Within r²SCAN, Al2AsN in P4/mmm (-3% uniaxial strain along [100]) is found to have an electronic density of states near the Fermi level (within about 0.2 eV) of 0.107 states/eV per atom, a strain-induced change in total energy of 9.353 meV/atom and a uniaxial stress (tension positive) of -7.949 GPa.
MoTeO$_{4}$ in Cmmm was studied in PBE, where its electronic density of states near the Fermi level (within about 0.2 eV) equals 0.265 states/eV per atom, its spin polarisation near the Fermi level equals 97.17 % and its largest on-site spin moment equals 1.634 μB.
Co$_{2}$PtNi in Pmmm was studied in revTPSS, where its electronic density of states near the Fermi level (within about 0.2 eV) equals 0.951 states/eV per atom, its Fermi velocity averaged over the Fermi surface equals 3.209 10⁵ m/s, its spin polarisation near the Fermi level equals -67.32 % and its largest on-site spin moment equals 1.847 μB.
Within rSCAN, MnP-type PtSi (uniaxial strain ε = +2% along [010]) is found to have an electronic density of states near the Fermi level (within about 0.2 eV) of 0.209 states/eV per atom.
SbBN2 in P-6m2 (on the lattice of AlBN2) was studied in rev-vdW-DF2, where its electronic density of states near the Fermi level (within about 0.2 eV) equals 0.373 states/eV per atom.
Within PBE, TaWC$_{2}$ in P4/mmm (ε$_{biax}$ = +2.4% in the (100) plane) is found to have an electronic density of states near the Fermi level (within about 0.2 eV) of 0.435 states/eV per atom, a Fermi velocity averaged over the Fermi surface of 7.699 10⁵ m/s and an average in-plane stress (tensile positive) of 14.38 GPa.
InS in Fm$\bar{3}$m was studied in LDA, where its electronic density of states near the Fermi level (within about 0.2 eV) equals 0.470 states/eV per atom, its Fermi velocity averaged over the Fermi surface equals 8.227 10⁵ m/s, its Voigt–Reuss–Hill shear modulus equals 17.30 GPa, its Young's modulus (Voigt–Reuss–Hill average) equals 48.11 GPa, its C$_{11}$ equals 96.50 GPa and its C$_{12}$ equals 61.77 GPa.
Ag$_{6}$GaSb in Pmm2 was studied in optB88-vdW, where its electronic density of states near the Fermi level (within about 0.2 eV) equals 0.286 states/eV per atom.